With r²SCAN, we obtain for BaCdH₄ [Cc] an energy above the convex hull of competing phases of 25 meV per atom.
With GGA-PBE, we obtain for NiAs-type IrSn [P63/mmc] an energy above the convex hull of competing phases of 1 meV per atom and an energy of cohesion of 5.45 eV per atom.
Calculations on OsO₂F [C2] with r2SCAN+rVV10 yield an energy above the convex hull of competing phases of 13 meV per atom.
With r²SCAN, we obtain for CrNi₃B₄ [Pm] an energy above the convex hull of competing phases of 22 meV per atom and a DOS(EF) of 0.34 per eV per atom.
Calculations on ordered Ac₂Te₂.₅S₀.₅ [P2₁/m] with r2SCAN+rVV10 yield an energy above the convex hull of competing phases of 35 meV per atom.
With r2SCAN+rVV10, we obtain for OsSb₂Te [C2] an energy above the convex hull of competing phases of 9 meV per atom.
With r2SCAN+rVV10, we obtain for Na₂TlGaSe₄ [I4̄] an energy above the convex hull of competing phases of 24 meV per atom.
With r2SCAN+rVV10, we obtain for Cu2Zn2Al4Te9 [C2] an energy above the convex hull of competing phases of 7 meV per atom.
With r2SCAN+rVV10, we obtain for Tl₄YAgTe₄ [P2₁/m] an energy above the convex hull of competing phases of 45 meV per atom.
Calculations on Cs₂InCrCl₆ [Fm3̄m] with r2SCAN+U yield an energy above the convex hull of competing phases of 25 meV per atom.
Calculations on cubic K₂Sn₂O₃ with GGA-PBE yield an energy above the convex hull of competing phases of -58 meV per atom.
Calculations on Li₈Tc₆O₂₅ [P1] with r²SCAN yield an energy above the convex hull of competing phases of 30 meV per atom.
With r²SCAN, we obtain for NaPd₂H₂ [P3̄m1] an energy above the convex hull of competing phases of 40 meV per atom and a DOS(EF) of 0.20 per eV per atom.
Calculations on Tl₂Ba₄Cu₂O₉ [Pmmm] with r²SCAN yield an energy above the convex hull of competing phases of 12 meV per atom.
Calculations on Ti2V4H13 [Amm2] with r²SCAN yield an energy above the convex hull of competing phases of 37 meV per atom and a DOS(EF) of 0.29 per eV per atom.
With r2SCAN+rVV10, we obtain for Mn(NH₃)S [P1̄] an energy above the convex hull of competing phases of -1 meV per atom.
With r2SCAN+U, we obtain for SrMnHf₂O₆ [Cmcm] an energy above the convex hull of competing phases of 41 meV per atom.
With r2SCAN+rVV10, we obtain for Ba₂MgCl₆ [P2₁/c] an energy above the convex hull of competing phases of 6 meV per atom.
Calculations on LaAuAl [Imm2] with r²SCAN yield an energy above the convex hull of competing phases of -18 meV per atom and a DOS(EF) of 0.52 per eV per atom.
With r²SCAN, we obtain for manganese(II) carbodiimide [Pnnm] an energy above the convex hull of competing phases of 56 meV per atom.
Calculations on AuCrS₂ [P6₃/mmc] with r²SCAN yield an energy above the convex hull of competing phases of -61 meV per atom.
With r²SCAN, we obtain for lithium tetrahydridoborate [I4̄2m] an energy above the convex hull of competing phases of 26 meV per atom.
Calculations on MgCoO₂ [C2/c] with r2SCAN+U yield an energy above the convex hull of competing phases of 2 meV per atom.
Calculations on MnTcO₃ [R3c] with r2SCAN+U yield an energy above the convex hull of competing phases of 15 meV per atom.